Computed values

PBEsol on HSE06 geometries gives Ag(Zn) in wurtzite OZn (charge 0, spin 1/2, about C3v symmetry, nucleus: Zn with 4 O at 1.96 to 2.00 Å, 3.26 Å from the atom with the most spin, mean of 3 alike) a ⁶⁷Zn quadrupolar coupling constant C_Q of 7.47 MHz and a net spin within the atom's Voronoi cell of 0.006 electrons. DD-PBE0 on HSE06 geometries predicts that the N(O)–Sn(Ga) pair in GaInO4Zn in P2/m (Ga and Zn ordered in rows, charge +1, spin 1/2, on the O site with 2 Ga and 2 Zn at a mean 2.03 Å, about C1 symmetry, nucleus: Zn with 3 O at 1.95 to 1.99 Å and 1 N at 1.98 Å, 1.98 Å from the atom with the most spin) has a ⁶⁷Zn quadrupolar coupling constant C_Q of 8.52 MHz and a net spin within the atom's Voronoi cell of 0.005 electrons.